Zr2Cu3In2 (R-3m) by DFT-HSE06 -> formation energy from the elements -0.1 eV atom⁻¹
Ga2Al2N3P (P3m1), +2.4% uniaxial strain along [1-100] by PET-OMat-S (machine-learned potential) -> V/N 13 Å3/atom